Calculated properties

crystal & system & theory & remark & result \\
\hline
Ta2Se on AlSb(110) & - & r²SCAN with HSE06 band edges & this method failed its lab check & n-SBH 1.44 eV; p-SBH 0.13 eV \\
CoSi(111) (P2$_{1}$3)/Ag$_{3}$PS$_{4}$(110) (Pmn2$_{1}$) & - & r²SCAN+rVV10 & - & d$_{min}$ (film–substrate) 2.12 Å; interface dipole potential 0.15 eV \\
WO$_{2}$(111) covered by Ag(111) & - & r²SCAN+rVV10 & - & work of interfacial separation per unit area 1.24 J/m2; adhesion energy W$_{ad}$ (capped at twice the metal's surface energy) 1.24 J/m2; angle of contact 90 deg; interfacial separation 2.19 Å \\
C54-TiSi$_{2}$(311) contact on Si(111) with W_Ti at the interface & 0.43×10¹⁴ cm⁻² & DFT-r2SCAN & a nearly equal site gives another shift; the contact is strongly strained; an idealized interface; this method failed its lab check & segregation energy from bulk C54-TiSi$_{2}$ 0.15 eV \\
PrOI(001) (P4/nmm) grown on ZrOS(100) (P2$_{1}$3) & - & r²SCAN+rVV10 with HSE06 band edges & 4f levels left out & valence band lineup (PrOI measured from ZrOS) -1.89 eV; conduction band lineup (PrOI measured from ZrOS) -1.05 eV \\
CaO(110) covered by NiAl(110) & - & r²SCAN+rVV10 with HSE06 band edges & - & n-SBH 1.82 eV \\
Y$_{6}$WO$_{12}$(11$\bar{2}$0) (R$\bar{3}$)/K$_{2}$O(111) (Fm$\bar{3}$m) & - & r²SCAN+rVV10 & - & interface separation energy 1.18 J/m2; d$_{min}$ (film–substrate) 2.13 Å; interface dipole potential 0.51 eV \\
Sb$_{2}$Se$_{3}$(100) (Pnma) grown on AlInP$_{2}$(100) (P$\bar{4}$m2) [zincblende (110)] & - & r²SCAN+rVV10 with HSE06 band edges & - & valence band lineup (Sb$_{2}$Se$_{3}$ measured from AlInP$_{2}$) -0.23 eV; conduction band lineup (Sb$_{2}$Se$_{3}$ measured from AlInP$_{2}$) -1.08 eV \\